DFT results

Task: estimate the B3LYP-D4/C-PCM result for the second transition state in the aqueous cleavage of the Sn-O bond of SnF3-OSi(OH)3 (a cluster model of a silicate of Sn) by HF2⁻ (3 further explicit waters, etchant at 1 mol/L, a path on which the metal first binds the new group; at this point: Sn-F forms and H transfer).
Answer: length of the Sn–O bond to the leaving group 1.960 Å, imag. freq. (abs. value) 63 cm⁻¹, internuclear distance of the nascent Sn–F bond 3.244 Å and angle between the incoming and leaving groups at the reaction center 73 degrees

Q: What does ωB97X-D3(BJ) give for the gas-phase reaction Sn(CH3)4 + CH3OH → Sn(CH3O)(CH3)3 + CH4?
A: The length of the newly formed Sn–O bond in the first product is 1.98 Å, the Mayer bond index for the Sn-O bond formed in the first product is 0.82, the first product's Hirshfeld charge on tin is 0.59 e, the new H–C bond length in the second product is 1.10 Å and the Mayer bond order (MBO) of the newly formed H–C bond in the second product is 1.00.